Simulation summary

crystal & space group & functional & remark & result \\
\hline
Ti2Si2O7 & #2 & r2SCAN+U & - & enthalpy of formation -3.15 eV per atom \\
Li2ZnSnSe2S2 & #4 & HSE06 & - & calculated band gap E_g 2.86 eV \\
Hf5C4N & R-3m & r2SCAN & - & bulk modulus B 251 GPa \\
(010)-oriented LaLuB2O6 surface & #14 & r2SCAN & - & ionisation energy 6.18 eV \\
(110)-oriented InGaTe3 surface & #9 & r2SCAN+rVV10 & may be polar & γ_surf 0.41 J/m² \\
Y7NiPd2 & #36 & r2SCAN & - & enthalpy of formation -0.45 eV per atom \\
CdSiP2 chalcopyrite & - & r2SCAN & - & shear modulus 43 GPa; E 109 GPa \\
RbGaGe4Se10 & P-1 & HSE06 & - & calculated E_g^dir 2.60 eV; calculated E_g (with SOC) 2.40 eV \\